Q: What does HSE06 give for SnNi2Y2 [No. 71] (r2SCAN structure, axes a < b < c)?
A: The specific Sharvin conductance, (111) plane is 0.413 ×10¹⁵ S/m².

Task: estimate the r²SCAN result for Pt3Ta [No. 59] (r2SCAN structure, axes a < c < b).
Answer: specific Sharvin conductance, (001) plane 0.284 ×10¹⁵ S/m², specific Sharvin conductance, (100) plane 0.537 ×10¹⁵ S/m², specific Sharvin conductance, (010) plane 0.553 ×10¹⁵ S/m², specific Sharvin conductance, (110) plane 0.523 ×10¹⁵ S/m², specific Sharvin conductance, (101) plane 0.466 ×10¹⁵ S/m² and specific Sharvin conductance, (011) plane 0.438 ×10¹⁵ S/m²